DFT results

[transition-state theory on HSE06-D3(BJ)//r2SCAN+rVV10] α-cristobalite SiO2(101) with 4.9 Q³ silanols per nm², MoCl5 adsorbed on a full inhibitor layer of (dimethylamino)trimethylsilane (bound by SiMe3(NMe2) + H* → SiC3H9* + C2H7N; 2.5 per nm²), 1.63 nm² cell (remark: not checked against measurements; with estimated vibrations): log10 of the rate coefficient for molecular desorption in s⁻¹ at 250 °C = 12.1, log10 of the rate coefficient for molecular desorption in s⁻¹ at 400 °C = 13.1
[rev-vdW-DF2//r2SCAN+rVV10] OH-terminated hexagonal La2O3(0001) at a coverage of 10.0 OH nm⁻², reaction MoO2Cl2 → MoO2Cl* + Cl*, 1.20 nm² cell (remark: r2SCAN+rVV10 missed its lab check on barriers; a higher saddle may lie on the way; an unconfirmed saddle; other bonds change too; the slab has a lower form; the surface has many forms, and lower ones may exist): transition-state energy referenced to the reactants at infinite separation = -2.66 eV
[transition-state theory on r2SCAN+rVV10] clean TiN (100) facet, reaction C2F3O2* + H2 → CF3COOH + H* at a full inhibitor layer of CF3COOH (bound by CF3COOH → C2O2F3* + ½ H2; 5.6 per nm²), 1.78 nm² cell, gas at 10 Pa (remark: this method missed its lab check on layers' densities and losses; a higher saddle may lie on the way; the loss may only thin the layer): log10 of net reaction events per site per second at 150 °C, disregarding competing reactions = -27.6, log10 of net reaction events per site per second at 250 °C, disregarding competing reactions = -20.6, log10 of net reaction events per site per second at 350 °C, disregarding competing reactions = -15.9, log10 of net reaction events per site per second at 450 °C, disregarding competing reactions = -12.6
[transition-state theory on r2SCAN+rVV10] bare tungsten(110), reaction Hf(MeCp)2Me2 → C14H19Hf* + H* (by C-H scission; Hf(MeCp)2Me2 = dimethylbis(methylcyclopentadienyl)hafnium) at a full inhibitor layer of bis(dimethylamino)dimethylsilane (bound by SiMe2(NMe2)2 → SiC4H12N* + C2H6N*; 1.3 per nm²), 1.48 nm² cell, gas at 10 Pa (remark: not checked against measurements; assumes that the H is carried off; the inhibitors move aside, over an unknown barrier; with estimated vibrations): log10 of net reaction events per site per second at 150 °C, disregarding competing reactions = -9.8, log10 of net reaction events per site per second at 250 °C, disregarding competing reactions = -8.5, log10 of net reaction events per site per second at 350 °C, disregarding competing reactions = -7.7
[transition-state theory on r2SCAN+rVV10] Cu2O(100) with 5.6 bridging OH per nm² (a model of copper's native oxide), carrying the product of O-H* + MoOF4 → O-MoOF3* + HF, reaction MoOF3* + H2 → MoHF3(OH)*, 1.43 nm² cell, gas at 10 Pa (remark: not checked against measurements; the precursor's own reaction is doubtful; the product can fall back, so it assumes a further step that takes 1 s; with estimated vibrations): log10 of net reaction events per site per second at 150 °C, disregarding competing reactions = -24.6, log10 of net reaction events per site per second at 250 °C, disregarding competing reactions = -22.1, log10 of net reaction events per site per second at 350 °C, disregarding competing reactions = -20.4, log10 of net reaction events per site per second at 450 °C, disregarding competing reactions = -19.3
[transition-state theory on ωB97M-V//r2SCAN+rVV10] NH2/NH-terminated amorphous Si3N4 (4.3 NH2/nm², 4.3 NH/nm²), tetrakis(dimethylamido)hafnium adsorbed on a full inhibitor layer of 1,2-ethanedithiol (bound by ethanedithiol + NH2* → C2H5S2* + NH3; 3.4 per nm²), 1.16 nm² cell, gas at 10 Pa (remark: not checked against measurements; one patch of a glass that a learned potential made; the reference layer relaxed to a lower form; the slab has a lower form; with estimated vibrations): log10(equilibrium coverage) of the molecularly adsorbed species at 250 °C, as a fraction of sites and with reactions neglected = -7.3
[transition-state theory on r2SCAN+rVV10] bare CoSi2(111) with the surface stacking sequence Si/Co/Si, reaction Hf(NMe2)4 → C8H23HfN4* + H* (by C-H scission; Hf(NMe2)4 = tetrakis(dimethylamido)hafnium) at a full inhibitor layer of (dimethylamino)trimethylsilane (bound by SiMe3(NMe2) → SiC5H14N* + H*; 2.7 per nm²), less one molecule per cell,, 1.10 nm² cell, gas at 10 Pa (remark: not checked against measurements; with estimated vibrations): Arrhenius activation energy for reaction from the adsorbed state (250 °C) = 1.43 eV, log10 A (s⁻¹), reaction from the adsorbed state, 250 °C = 6.5, log10 k_fwd (k_fwd in s⁻¹, adsorbed reactant) at 250 °C = -7.3, base-10 logarithm of the reverse rate coefficient in s⁻¹ at 250 °C = 5.7, decadic logarithm of the reaction probability per incident molecule at 250 °C = -16.2
[transition-state theory on rev-vdW-DF2//r2SCAN+rVV10] a-HfO2 with an OH site density of 6.7 sites/nm², reaction O-H* + Hf(OiPr)4 → O-Hf(OiPr)3* + iPrOH (Hf(OiPr)4 = tetraisopropoxohafnium), 2.39 nm² cell, gas at 10 Pa (remark: not checked against measurements; one patch of a glass that a learned potential made): Arrhenius activation energy for product desorption into the gas phase at 250 °C = 0.62 eV, base-10 logarithm of the product desorption rate constant in s⁻¹ at 250 °C = 11.4
[r2SCAN+rVV10] bare Ru(0001), reaction Ru(C6H6)(chd) → Ru(chd)* + C6H6* (Ru(C6H6)(chd) = (benzene)(1,3-cyclohexadiene)ruthenium) at a full inhibitor layer of aniline (bound by aniline → C6H6N* + ½ H2; 1.9 per nm²), 1.57 nm² cell (remark: not checked against measurements; a higher saddle may lie on the way; from a constrained structure, not a true saddle; the inhibitors move aside, over an unknown barrier; the top may be a constrained point on the way into the layer): transition-state energy referenced to the reactants at infinite separation = -0.02 eV, increase in TS energy caused by the inhibitor, relative to the uninhibited surface, each at its best site = 3.08 eV
[RPBE//r2SCAN+rVV10] amorphous-like RuO2 layer on Ru(0001) with 3.8 surface OH per nm² (modelling Ru's native oxide), reaction O-H* + Mo(NMe2)4 → O-Mo(NMe2)3* + HNMe2 (Mo(NMe2)4 = tetrakis(dimethylamido)molybdenum), 1.57 nm² cell (remark: not checked against measurements; its electronic state is in doubt; one patch of a glass that a learned potential made): energy of the adsorbed products relative to the separated reactants = -0.90 eV, reaction energy between isolated reactants and isolated products = -1.59 eV, annealed-surface reaction energy, separated reactants to separated products = -1.70 eV, reaction energy for desorption of the gaseous product = -0.69 eV
[optB88-vdW//r2SCAN+rVV10] H-covered Co(0001) (1 ML, fcc sites), MoCl5 adsorbed, 0.84 nm² cell (remark: not checked against measurements; a structure isn't fully relaxed; the adsorbed molecule has a nearly broken bond): adsorption energy of the intact molecule, negative when bound = -0.46 eV
[transition-state theory on r2SCAN+rVV10 (no better than guessing on published processes)] clean TiN(100) vs. a-SiO2 with 4.1 OH/nm², initial uptake of TiBr4 with no inhibitor, precursor at 10 Pa (remark: this method missed its lab check on sticking probabilities; first steps on ideal surfaces, not a film's selectivity; one patch of a glass that a learned potential made; the reference surface relaxed to a lower form; the slab has a lower form; this approach missed its lab check on selectivity; uptake on SiO2 is rough; uptake on TiN(100) may be too high): decades of uptake selectivity, TiN(100) over SiO2, at 250 °C = 2.7, decades of uptake selectivity, TiN(100) over SiO2, at 400 °C = 3.2, decades of uptake selectivity, TiN(100) over SiO2, at 550 °C = 3.4
[transition-state theory on r2SCAN+rVV10] bare copper(111), reaction RuCpEt(CO)2 → Ru(C5H5)(CO)2* + Et* (RuCpEt(CO)2 = dicarbonyl(cyclopentadienyl)(ethyl)ruthenium), 0.88 nm² cell, gas at 10 Pa (remark: this method missed its lab check on sticking probabilities; a lower path may exist; the saddle may be that of another motion): log10 A (s⁻¹), reaction from the adsorbed state, 250 °C = 12.9, log10 k_fwd (k_fwd in s⁻¹, adsorbed reactant) at 250 °C = 4.2, base-10 logarithm of the reverse rate coefficient in s⁻¹ at 250 °C = -4.4, log10 of the site-normalized forward reaction rate in s⁻¹ at 250 °C, treating the reaction as irreversible = -1.3
[r2SCAN+rVV10] bare Rh(111), MoCl5 adsorbed on a full inhibitor layer of butanethiol (bound by BuSH → C4H9S* + ½ H2; 7.0 per nm²), less one molecule per cell,, 0.99 nm² cell (remark: r2SCAN+rVV10's magnetism here may be an artefact; the adsorbed precursor is ionized, so this holds only at about one per cell; the reference layer relaxed to a lower form): shortest Cl–H distance between the molecule and an inhibitor (Cl in the molecule, H in the inhibitor) = 2.75 Å, Mo height of the precursor above the pristine layer's top heavy atom = 2.8 Å, sum of the Bader net atomic charges over the adsorbed molecule = -0.53 e
[rev-vdW-DF2//r2SCAN+rVV10] bare platinum(111), reaction Ru(cymene)(chd) → C16H21Ru* + H* (by C-H scission; Ru(cymene)(chd) = (1,3-cyclohexadiene)(p-cymene)ruthenium), 1.07 nm² cell (remark: r2SCAN+rVV10 missed its lab check on barriers; a higher saddle may lie on the way; crowded by its periodic images; its electronic state is in doubt; the adsorbed molecule has a nearly broken bond): ΔE‡ (from the adsorbed state) = 0.92 eV
[transition-state theory on optB88-vdW//r2SCAN+rVV10] Si0.5Ge0.5(100)-(2×1) slab with one Cl adsorbed on each atom of the surface dimers, GeCl4 adsorbed, 1.22 nm² cell (remark: not checked against measurements; one random arrangement of the alloy): log10 of the rate coefficient for molecular desorption in s⁻¹ at 150 °C = 12.2, log10 of the rate coefficient for molecular desorption in s⁻¹ at 250 °C = 12.9